Calculated properties

GaAs, Ga_As–Va_As complex, charge +2, spin 1/2, about Cs symmetry, nucleus: As with 4 Ga at 2.39 to 2.47 Å, 3.98 Å from the atom with the most spin, mean of 2 alike by PBEsol on HSE06 geometries (remark: probably depends on the cell's size; the isotropic part lacks core polarization; in a test radical the isotropic part was over 25% off the all-electron value) → A_iso(⁷⁵As) 6.20 MHz, ⁷⁵As anisotropic hyperfine constant b (A∥ = a + 2b) 5.33 MHz